{"formula": "gaseous GaMe(NMe2)2", "case": "name: bis(dimethylamido)(methyl)gallium", "xc": "binary-encounter-Bethe (BEB) theory on Hartree-Fock orbitals with an ωB97M-V threshold", "remark": "not checked against measurements", "50 eV total electron ionisation (EI) cross-section [Å²]": 20.0, "70 eV total electron ionisation (EI) cross-section [Å²]": 21.3, "100 eV total electron ionisation (EI) cross-section [Å²]": 20.9, "200 eV total electron ionisation (EI) cross-section [Å²]": 16.8, "500 eV total electron ionisation (EI) cross-section [Å²]": 10.1, "1000 eV total electron ionisation (EI) cross-section [Å²]": 6.23}
{"formula": "gaseous WF(OH)", "case": "name: fluoro(hydroxo)tungsten", "xc": "binary-encounter-Bethe (BEB) theory on Hartree-Fock orbitals with an ωB97M-V threshold", "remark": "not checked against measurements; Hartree-Fock's electronic state may differ from DFT's; a ground state's spin is unsure", "50 eV total electron ionisation (EI) cross-section [Å²]": 6.98, "70 eV total electron ionisation (EI) cross-section [Å²]": 7.47, "100 eV total electron ionisation (EI) cross-section [Å²]": 7.45, "200 eV total electron ionisation (EI) cross-section [Å²]": 6.23, "500 eV total electron ionisation (EI) cross-section [Å²]": 3.85, "1000 eV total electron ionisation (EI) cross-section [Å²]": 2.39}
{"formula": "gaseous TiMe2", "case": "name: dimethyltitanium", "xc": "binary-encounter-Bethe (BEB) theory on Hartree-Fock orbitals with an ωB97M-V threshold", "remark": "not checked against measurements; Hartree-Fock's electronic state may differ from DFT's", "50 eV total electron ionisation (EI) cross-section [Å²]": 10.5, "70 eV total electron ionisation (EI) cross-section [Å²]": 10.8, "100 eV total electron ionisation (EI) cross-section [Å²]": 10.4, "200 eV total electron ionisation (EI) cross-section [Å²]": 8.16, "500 eV total electron ionisation (EI) cross-section [Å²]": 4.77, "1000 eV total electron ionisation (EI) cross-section [Å²]": 2.89}
{"formula": "gaseous AlH(nPr)", "case": "name: hydrido(propyl)aluminium", "xc": "binary-encounter-Bethe (BEB) theory on Hartree-Fock orbitals with an ωB97M-V threshold", "remark": "not checked against measurements", "50 eV total electron ionisation (EI) cross-section [Å²]": 11.9, "70 eV total electron ionisation (EI) cross-section [Å²]": 12.2, "100 eV total electron ionisation (EI) cross-section [Å²]": 11.5, "200 eV total electron ionisation (EI) cross-section [Å²]": 8.75, "500 eV total electron ionisation (EI) cross-section [Å²]": 4.97, "1000 eV total electron ionisation (EI) cross-section [Å²]": 2.97}
{"formula": "gaseous MnBr(CO)2", "case": "name: bromodicarbonylmanganese", "xc": "binary-encounter-Bethe (BEB) theory on Hartree-Fock orbitals with an ωB97M-V threshold", "remark": "not checked against measurements; Hartree-Fock's electronic state may differ from DFT's", "50 eV total electron ionisation (EI) cross-section [Å²]": 11.1, "70 eV total electron ionisation (EI) cross-section [Å²]": 11.9, "100 eV total electron ionisation (EI) cross-section [Å²]": 11.8, "200 eV total electron ionisation (EI) cross-section [Å²]": 9.79, "500 eV total electron ionisation (EI) cross-section [Å²]": 6.04, "1000 eV total electron ionisation (EI) cross-section [Å²]": 3.76}
{"formula": "gaseous MoCl3(PMe3)2", "case": "name: trichlorobis(trimethylphosphine)molybdenum", "xc": "binary-encounter-Bethe (BEB) theory on Hartree-Fock orbitals with an ωB97M-V threshold", "remark": "not checked against measurements; Hartree-Fock's electronic state may differ from DFT's", "50 eV total electron ionisation (EI) cross-section [Å²]": 36.3, "70 eV total electron ionisation (EI) cross-section [Å²]": 38.1, "100 eV total electron ionisation (EI) cross-section [Å²]": 36.7, "200 eV total electron ionisation (EI) cross-section [Å²]": 28.6, "500 eV total electron ionisation (EI) cross-section [Å²]": 16.5, "1000 eV total electron ionisation (EI) cross-section [Å²]": 9.94}
{"formula": "gaseous MoO(NH2)", "case": "name: amidooxomolybdenum", "xc": "binary-encounter-Bethe (BEB) theory on Hartree-Fock orbitals with an ωB97M-V threshold", "remark": "not checked against measurements; Hartree-Fock's electronic state may differ from DFT's", "50 eV total electron ionisation (EI) cross-section [Å²]": 7.92, "70 eV total electron ionisation (EI) cross-section [Å²]": 8.48, "100 eV total electron ionisation (EI) cross-section [Å²]": 8.42, "200 eV total electron ionisation (EI) cross-section [Å²]": 6.94, "500 eV total electron ionisation (EI) cross-section [Å²]": 4.21, "1000 eV total electron ionisation (EI) cross-section [Å²]": 2.59}